We ran RPBE//rev-vdW-DF2 on the reaction Ru(C2H5)Cp(CO)2* + O* → Ru(CH3CH)Cp(CO)2* + OH* on Ru(0001) precovered with 7.5 O per nm² (1.59 nm² cell) (remark: an adsorbed state may be short-lived) and found that its activation energy relative to the separately adsorbed reactants is 1.92 eV.
When the reaction Ni(tmeda)Cl2* → Ni(CH3N(CH2)CH2CH2N(CH3)CH3)Cl2* + H* on Al/Ni-terminated NiAl(110) precovered with 3.0 CH3CH(CH2)CH3 per nm² (1.64 nm² cell, tmeda: tetramethylethylenediamine) is calculated with harmonic transition-state theory on RPBE//rev-vdW-DF2 (remark: the barrier may be far too high, as the path may not begin at the reactant's lowest pose; the barrier may be too low, as DFT didn't follow the whole path; may be too fast, as any rise to the separated fragments isn't counted; may be bound too weakly, as this method favours another spin; the reactant is unbound in this method, so this means little), the base-10 logarithm of the forward reaction rate constant in s⁻¹ at 200 °C is -19.6, the base-10 logarithm of the forward reaction rate constant in s⁻¹ at 300 °C is -14.2 and the base-10 logarithm of the forward reaction rate constant in s⁻¹ at 400 °C is -10.3.
We ran rev-vdW-DF2 on the reaction (EtCp)* → cyclo[C(CHCH3)CHCHCHCH]* + H* on Al-terminated Ni2Al3(10-11) (remark: this method missed its lab check) and found that its activation energy from the adsorbed reactant is 1.02 eV.
When an O atom (bonded to 3 Ga; 2.83 Å from the defect) at interstitial H (charge -1; as H on metal; nearest metals Ga at 1.5 Å, Ga at 3.0 Å, Ga at 3.0 Å, Ga at 3.2 Å and Ga at 3.3 Å) in amorphous In-Ga mixed oxide with a molar In-to-Ga ratio of 1:5 is calculated with HSE06 on r2SCAN geometries (remark: such values missed their lab check; a learned potential made the glass; usually not the lowest form at this charge), the nuclear quadrupole coupling constant C_Q of ¹⁷O is 3.52 MHz.